DFT results

vdW-DF predicts that a (100)-oriented ordered PbSe<sub>0.6</sub>Te<sub>0.4</sub> surface (C2/m) (d<sub>slab</sub> = 12.7 Å) has an electron affinity of 3.77 eV.
r2SCAN meta-GGA gives the (11-20) surface of In4AlAs2Sb3 (R3m) (4.5 Å film) an electron affinity of 3.61 eV.
DFT (PBE) predicts that a (11-20)-oriented ordered Ge<sub>0.75</sub>Si<sub>0.25</sub> surface (P3m1) (10.0 Å layer with hydrogen surface passivation) has an electron affinity of 3.44 eV.
WC predicts that a (11-20)-oriented Ga<sub>3</sub>P<sub>2</sub>As surface (P3m1) (d<sub>slab</sub> = 7.8 Å) has an electron affinity of 4.16 eV.